DFT results

LDA predicts that scandium-doped wurtzite ZnO (4.17% of the cation sites) with 2.08% compensating cation vacancies (stress-free, one quasi-random Zn45Sc2O48 cell, uniform polarization reversal through the layered hexagonal structure) has a Ps = ΔP/2 along the c axis of 84.8 μC/cm².

LAK on r²SCAN geometries gives an H atom (nearest O at 0.988 and 2.83 Å; its O has Ga at 1.93 Å (which has 4 O), Ga at 1.94 Å (4 O)) at an O vacancy holding two H (charge +1; as one H on metal and a hydroxyl; the missing O was bonded to 3 Ga; nearest metals Ga at 1.9 Å, Ga at 1.9 Å, Ga at 2.5 Å, Ga at 3.3 Å and Ga at 3.5 Å) in amorphous Ga2O3 (remark: not checked against measurements; a learned potential made the glass; this form is never the stable one in HSE06) an isotropic hyperfine coupling a_iso(¹H) of -10.1 MHz, a principal ¹H hyperfine coupling constant of least magnitude of 21.5 MHz, a ¹H A-tensor principal value (middle by absolute value) of -23.4 MHz and an A_max(¹H) (hyperfine principal value of largest magnitude) of -28.3 MHz.

HSE06 on r²SCAN geometries predicts that an O atom (bonded to 3 In and 1 Zn at 2.07 to 2.22 Å) in amorphous InGaZnO_x (In/Ga/Zn molar ratio 5/1/3) (defect-free, quenched sample 4) (remark: such values missed their lab check; a learned potential made the glass) has a NQCC C_Q for ¹⁷O of -2.39 MHz.

r²SCAN on HSE06 geometries predicts that substitutional tin next to the carbon interstitial (Sn(Si)–C(i)) in diamond cubic Si [Fd-3m, cubic] (charge +1, spin 1/2, about Cs symmetry, nucleus: C with 3 Si at 1.78 to 1.83 Å, part of the defect and with the most spin) (remark: sensitive to the k-mesh; rough, as it's sensitive to the k-mesh; in a test radical the isotropic part was over 25% off the all-electron value) has a carbon-13 contact hyperfine coupling of 94.7 MHz and a dipolar part of the ¹³C hyperfine interaction, (A∥ − A_iso)/2 of 47.9 MHz.

rev-vdW-DF2//r²SCAN+rVV10 predicts that the reaction N-H* + Hf(NMe2)4 → N-Hf(NMe2)3* + HNMe2 (Hf(NMe2)4 = tetrakis(dimethylamido)hafnium) at a full inhibitor layer of hexafluoroacetylacetone (enol) (bound by Hhfac + NH2* → C5HO2F6* + NH3; 1.7 per nm²), less one molecule per cell, on amorphous Si3N4 with 4.3 NH2 and 4.3 NH per nm² (1.16 nm² cell) (remark: not checked against measurements; its edge-sharing tetrahedra may be unusually reactive; one patch of a glass that a learned potential made; the slab has a lower form) has an apparent barrier (transition state vs. separated reactants) of -0.29 eV, an activation energy from the adsorbed state of 0.62 eV, a transition-state energy difference between the inhibited and uninhibited surfaces (inhibited − uninhibited, each at its best site) of 0.35 eV, a reaction energy with the products still adsorbed, referenced to the separated reactants of -1.04 eV and a reaction energy between isolated reactants and isolated products of -0.60 eV.

r²SCAN+rVV10 gives a free-standing (101) film of 5 cation layers cut from tetragonal (P42/nmc) Hf0.5Zr0.5O2 (indexed on a 3.6 × 3.6 × 5.2 Å cell, Hf and Zr in alternate planes, with 5 H2O taken up on each face per 45 Å² cell) (remark: not checked against measurements; some molecules are loosely bound and turn easily; sensitive to the arrangement of H) an effective coordination number (ECoN) of cation layer 1 from the higher-vacuum-level surface of 6.1, an effective coordination number (ECoN) of cation layer 2 from the higher-vacuum-level surface of 6.3, an effective coordination number (ECoN) of cation layer 3 from the higher-vacuum-level surface of 6.5, an effective coordination number (ECoN) of cation layer 4 from the higher-vacuum-level surface of 6.5 and an effective coordination number (ECoN) of cation layer 5 from the higher-vacuum-level surface of 6.1.

r²SCAN gives a Zn atom (with a share of the trapped electrons; neighbours O at 1.98, 1.98 and 2.01 Å; nearest metal In at 2.62 Å; 5.42 Å from the defect) at interstitial H (charge -1; as a hydroxyl; nearest metals In at 2.6 Å, In at 2.8 Å, In at 2.9 Å, Ga at 3.0 Å and In at 3.1 Å) in amorphous InGaZnO_x (In/Ga/Zn molar ratio 2/2/1) (remark: not checked against measurements; a learned potential made the glass; the structure isn't a minimum in HSE06; metals trap two of the electrons, and in HSE06 such forms are almost never as stable as charge +1; includes a lasting rearrangement of the glass; without the cell's charged background, about 0.2 eV higher per unit of positive charge; with the core hole its sign may differ) an initial-state ΔBE(Zn 1s) vs. the Zn mean in the defect-free film of 0.56 eV and an initial-state ΔBE(Zn 1s) vs. the same atom without the defect of 0.61 eV.

ωB97M(2)//PBE0-D3(BJ) gives the gas-phase reaction YF3 + H2O → YF2(OH) + HF (remark: not checked against measurements) an enthalpy of reaction at 298 K of 53.1 kJ mol⁻¹.

rev-vdW-DF2 predicts that surface-bound MoO2(NH)Br2 on (001)-oriented, Mo/N-terminated beta-phase Mo2N (remark: some starts fell apart, so it may be short-lived) has a total net Bader charge summed over the adsorbate atoms of -1.79 e, a ΔWF on adsorption, 1.08 nm² per adsorbate of 1.11 eV and an ω_max of the adsorbate (harmonic) of 3370 1/cm.

rev-vdW-DF2//r²SCAN+rVV10 predicts that AlHMe2 adsorbed on α-cristobalite SiO2(101) with 4.9 single silanols per nm² (coverage 0.61 per nm², intact) (remark: the same calculation in r2SCAN+rVV10 missed its lab check; counts from the monomer, though the vapour can be largely dimers) has an electronic adsorption energy ΔE_ads, exothermic negative of -1.19 eV.

r²SCAN gives potassium interstitial in amorphous La2Si2O7 (charge +1, mean over cells) (remark: a learned potential made the glass) a Bader charge of K at the transition state of migration of 0.83 e, a total magnetisation at the diffusion saddle point of 0 Bohr magnetons, a K nearest-neighbor distance at the top of the migration barrier of 2.44 Å and a saddle-point strain energy of the amorphous network during migration of 2.49 eV.

ωB97M-V//ωB97X-D3(BJ) predicts that the unimolecular gas-phase decomposition of Ni(NH2)2 to Ni(NH2) + NH2 (remark: not checked against measurements) has a ΔE_diss(0 K) of 3.29 eV.

a collision-limit estimate on ωB97M(2)//PBE0-D3(BJ) predicts that the gas-phase reaction SiF3(NMe2) → SiF2(NMe2) + F (remark: not checked against measurements) has an upper-limit estimate of log10(k∞ / s⁻¹) at T = 200 °C of -56.8, an upper-limit estimate of log10(k∞ / s⁻¹) at T = 300 °C of -43.8 and an upper-limit estimate of log10(k∞ / s⁻¹) at T = 400 °C of -34.7.

rev-vdW-DF2//r²SCAN+rVV10 predicts that the reaction F(g) → F(surface) on F-covered Mo(100) at a coverage of 7.6 F atoms/nm², starting from the clean surface (0.79 nm² cell) (remark: r2SCAN+rVV10 missed its lab check; r2SCAN+rVV10's magnetism here may be an artefact) has a mean energy of reaction for building up this coverage from zero of -5.51 eV.

r²SCAN-D4/SMD//B3LYP-D4 gives the Al(OH)2(H2O)-OSi(OH)3 + HF2⁻ reaction in water (Al–O bond breaking, Al silicate cluster model) (3 further explicit waters, etchant at 1 mol/L, a path on which the metal first binds the new group) (remark: this method missed its lab check; includes the metal's uptake of water; the metal may hold too few waters; forms with a further bridge, which can be much lower, were left out) a Gibbs energy change ΔG for forming the prereaction complex from the separated reactants at 25 °C of -30.5 kJ mol⁻¹, a Gibbs free energy difference ΔG at 25 °C of transition state 1 (Al-F formation accompanied by H transfer) with respect to the sum of the isolated reactants of -7.5 kJ mol⁻¹, a relative free energy ΔG of IM1 at 25 °C (bond still intact, new ligand other than water at the metal centre, separated reactants taken as zero) of -63.3 kJ mol⁻¹, a ΔG(separated reactants → transition state 2) for forming the Al–F bond at 25 °C of -37.6 kJ mol⁻¹, a Gibbs free energy change at 25 °C from the separated reactants to the second intermediate, with the bond intact and a new non-water ligand on the metal center of -93.8 kJ mol⁻¹ and a Gibbs free energy change at 25 °C from the separated reactants to the third transition state (3 H transfers) of -47.3 kJ mol⁻¹.

r²SCAN+rVV10 predicts that the etch step (*Ge)2(*GeH)GeF + HF(g) → (*Ge)(*GeH)GeF2 + *GeH (HF breaking the Ge-Ge back bond) on dimerized Ge(100)-(2×1) with one terminal Ge-H bond per dimer atom (1.28 nm² cell) (remark: this method missed its lab check on barriers) has an activation barrier relative to the adsorbed reactants of 1.70 eV, an E(TS) − E(separated reactants) of 1.14 eV and a backward barrier of 1.15 eV.

RPBE on rescaled r²SCAN geometries gives a freestanding 1.1 nm thick membrane with (111) surface orientation, made of Rh [Fm-3m, cubic] (5 atomic layers, 300 K, current along [1-21]) (remark: not checked against measurements; functionals differ widely on its moments) a ballistic conductance per unit width at E − EF = -0.2 eV of 26.5 G₀/nm, a ballistic conductance per unit width at E − EF = -0.1 eV of 25.3 G₀/nm, a ballistic conductance per unit width at E − EF = +0.1 eV of 25.0 G₀/nm and a ballistic conductance per unit width at E − EF = +0.2 eV of 24.8 G₀/nm.

harmonic transition-state theory on r²SCAN+rVV10//rev-vdW-DF2 gives loss of one H atom from adsorbed CH2OH to the surface, forming CHOH* and H*, on Si-terminated WSi2(112) in the tetragonal phase (remark: the same calculation in rev-vdW-DF2 missed its lab check on barriers; the surface itself rearranges) a log10 of the reverse rate constant in s⁻¹ at 300 °C, per site at unit coverages of -0.4.

transition-state theory with Eckart tunneling on r²SCAN-D4//ωB97X-D3(BJ) predicts that the gas-phase oxidative addition MoI4 + SiH4 → MoH(SiH3)I4 (remark: the same calculation in ωB97M-V missed its lab check on rates; part of the path wasn't followed, so the barrier may be higher; needs a change of spin, so may be far slower; may be far slower at low pressure; a path in another spin may be far faster) has a log10 of the high-pressure rate constant k∞ (cm³ molecule⁻¹ s⁻¹) on the singlet potential energy surface at T = 100 °C of -34.8, a log10 of the high-pressure rate constant k∞ (cm³ molecule⁻¹ s⁻¹) on the singlet potential energy surface at T = 200 °C of -30.2, a log10 of the high-pressure rate constant k∞ (cm³ molecule⁻¹ s⁻¹) on the singlet potential energy surface at T = 300 °C of -27.1 and a log10 of the high-pressure rate constant k∞ (cm³ molecule⁻¹ s⁻¹) on the singlet potential energy surface at T = 400 °C of -25.0.

r²SCAN gives Ru on Ta's site in TiTaN2 [I41/amd] (an ordered alloy) (remark: not checked against measurements) a dissolution energy of Ru with elemental bulk Ru and Ta as reference states of 2.77 eV.

r²SCAN+rVV10 predicts that a surface Si atom (bonded to 4 Ni and Si, and to O of the adsorbate; 0.1 Å below the adsorbate-free surface's top heavy atom) beside reacted Cr(CO)6 (split into C5CrO5 (on Ni and Si) and CO (on Ni)) on clean NiSi(010) slab (Miller indices referred to the Pnma cell with b shortest) (coverage 0.89 per nm²) (remark: the thin slab distorts; the surface is metastable, as it has a lower form; other products may be lower) has a Si-Ni bond length (min) of 2.23 Å, a max. Si-Ni bond distance of 2.41 Å, a r(Si-Si) of 2.43 Å and an interatomic distance of the Si-O bond (substrate to adsorbate) of 1.88 Å.

GGA-PBEsol predicts that the 180° domain wall on the (110) plane in tetragonal KNbO3 (at -2% biaxial strain across the polar axis) (remark: not checked against measurements; the path didn't fully converge) has an energy barrier for domain-wall motion by one step, per unit area of 113.5 mJ/m².

ωB97M-V//ωB97X-D3(BJ) gives the gas-phase dissociation VO(OH)3⁺ → VO(OH)2⁺ + OH (remark: not checked against measurements) an E_diss at 0 K of 1.77 eV.

LDA gives an anti-aligned SnSe2 bilayer in the AbC AcB registry (at +4% biaxial strain, sites lettered from the bottom, anions in capitals) (remark: not checked against measurements) an interlayer distance between facing atomic planes of 2.511 Å, a dipole potential step (upper vacuum relative to lower vacuum) of 57.9 mV, a wavenumber of the rigid-layer shear mode of 24.3 1/cm, an interlayer breathing frequency ωLB in the rigid-layer model of 36.2 1/cm and a change in average atomic-site electrostatic potential from the bottom layer to the top layer of 64.1 mV.

one-shot HSE06 on r²SCAN+rVV10 orbitals and geometries predicts that a freestanding ZrO2 membrane with (101) faces and 8 cation layers, derived from the polar oIII polymorph (Pca2_1) (polar axis c, with 3 × (O replaced by 2 F) on each face per 37 Å² cell) (remark: not checked against measurements; it may have no barrier to the lower form; only metastable; the k-mesh can miss a band edge) has a depth of the bulk conduction band minimum below the vacuum level of the positive polar face of 3.99 eV and a bulk-referenced electron affinity (negative polarization face) of 5.03 eV.

HSE predicts that a vacancy of Ga next to a vacancy of P in zinc-blende GaP [F-43m] (charge -3, spin 1/2, about Cs symmetry, nucleus: Ga with 3 P at 2.39 to 2.41 Å, with the most spin) (remark: the isotropic part lacks core polarization) has a smallest-magnitude principal value of the ⁶⁹Ga hyperfine tensor of 2310 MHz, a middle principal value of A(⁶⁹Ga) by magnitude of 2311 MHz and a ⁶⁹Ga A-tensor eigenvalue of largest magnitude of 2530 MHz.

harmonic transition-state theory on RPBE//rev-vdW-DF2 predicts that SiI4(ads) → SiI3(ads) + I(ads) on Si-terminated IrSi(011) (axes b < a < c) (remark: it probably has a faster way to split; an earlier saddle may be higher; a reactant or product has no intact minimum) has a log10 of the reverse rate constant in s⁻¹ at 300 °C, per site at unit coverages of 1.3.

HSE gives a Si dangling bond (backed by two Si and one O) near the interface of SiO2 on Si(001) (model 3) (0.8 Å into the Si from interface 2) (remark: one site in one model; shallow levels aren't counted) a preferred charge state for a Fermi level at the Si valence-band edge of 1 e and a stable charge state with the Fermi level at the conduction band minimum of Si of 0.00 e.

optB88-vdW//r²SCAN+rVV10 predicts that the reaction [C2H5S]* + HfCp(NMe2)3 → NMe2* + [C2H5S]Hf(C5H5)(NMe2)2 (HfCp(NMe2)3 = (cyclopentadienyl)tris(dimethylamido)hafnium) at a full inhibitor layer of ethanethiol (bound by EtSH → C2H5S* + ½ H2; 6.1 per nm²) on bare Cu(111) (1.48 nm² cell) (remark: not checked against measurements; a surface atom is drawn up, over an unknown barrier) has a reaction energy with the products still adsorbed, referenced to the separated reactants of 1.44 eV.

GGA-PBEsol predicts that lanthanum-doped HfO2 in the polar Pca2_1 phase, La on 6.25% of cation sites with compensating V_O on 1.56% of O sites ((001) film at +3% biaxial strain, one quasi-random Hf30La2O63 cell) (remark: not checked against measurements) has an a lattice parameter of 5.417 Å, a b of 5.195 Å and a lattice parameter c of 5.009 Å.

HSE06 ΔSCF on r²SCAN geometries gives a substitutional aluminum impurity at the tin site next to a substitutional tantalum impurity at the tin site (Al(Sn)–Ta(Sn)) in rutile O2Sn [P4_2/mnm, tetragonal] (charge 0, atom: Ta with 6 O at 1.95 to 2.07 Å, part of the defect) (remark: such values missed their lab check, which had only other elements; the frozen core may make Ta's shifts 10 to 20% too large) a ΔEB(Ta 4f) relative to Ta_Sn (q = +1) of -0.47 eV.

r²SCAN-D4/SMD//B3LYP-D4 predicts that the aqueous reaction of water with the AlN model cluster Al(OH)2(H2O)-NHAl(OH)2(H2O) that breaks the Al–N bond (3 further explicit waters, in pure water, hydrolysis) (remark: this method missed its lab check; the metal has fewer neighbors than in many solids, so may react far more easily than its film; the metal may hold too few waters; ωB97M-V's barriers on metals are below measured ones; forms with a further bridge, which can be much lower, were left out) has a Gibbs free energy barrier at 25 °C (largest rise from the reactants or any preceding minimum) of 57.1 kJ mol⁻¹ and a log10 of the pseudo-first-order Eyring rate constant per bond in s⁻¹ at 25 °C in pure water of 2.8.